DFT results

According to DFT (r2SCAN), an In atom (neighbours O at 2.03, 2.08, 2.22 and 2.22 Å; H at 1.82 Å; nearest metal Ga at 2.92 Å; 1.82 Å from the defect) at an O vacancy holding one H (charge +1; as H on metal; the missing O was bonded to 3 In and 1 Ga; nearest metals In at 2.0 Å, In at 2.1 Å, Ga at 2.4 Å, In at 2.6 Å and In at 3.8 Å) in amorphous InGaO_x (In/Ga = 1/1) (remark: not checked against measurements; a learned potential made the glass; without the cell's charged background, about 0.2 eV higher per unit of positive charge; with the core hole its sign may differ) has an initial-state In 1s binding energy relative to the average for indium in the defect-free film of 0.51 eV and an In 1s BE shift (initial state only, same atom, defective minus pristine) of 0.27 eV.
According to DFT (r2SCAN), Ge/Sn co-substituted Pca2₁ ZrO2 (Ge on 6.25% of cation sites, Sn on 6.25% of cation sites) (unstressed, one Zr28Ge2Sn2O64 SQS, uniform polarization inversion, polar → tetragonal → reversed polar) (remark: not checked against measurements) has a polarisation switching barrier of 17.3 meV per formula unit, an end-point energy difference of the switching path (final minus initial) at fixed dopant arrangement of 9.7 meV per formula unit and a spontaneous polarisation along c, taken as half the switched charge of 34.9 μC/cm2.
According to DFT (r2SCAN), the recoil ejection of Al(OH) from the surface of reconstructed OH-terminated amorphous Al2O3 (outward momentum normal to the surface imparted to the entire Al(OH) moiety, attached via 3 Al–O bonds with its Al lying 1.63 Å beneath the topmost atom, 1.11 nm² simulation cell, 0 K) (remark: a learned potential made the glass) has a mean length of its Al–O bonds with the surface prior to the kick of 1.76 Å, an Al-O bond distance internal to the group, pre-kick of 1.74 Å, an O-H bond distance internal to the group, pre-kick of 0.97 Å, a net Bader charge on the group before the kick of 1.68 e, a Bader partial charge on the recoil aluminum atom before it is kicked of 2.47 e and an avg. Bader charge (bonded O neighbors, pre-kick) of -1.62 e.
At the r2SCAN+rVV10 on rev-vdW-DF2 geometries level, an ordered monolayer of the amine C10H6F17N (R-NH2 → RNH2*, R = 1H,1H,2H,2H-perfluorodecyl) on bare θ-TaN(0001), ending in Ta (2.69 molecules per nm², 1 per cell) (remark: not checked against measurements) shows a bare-surface work function Φ0 of 5.24 eV.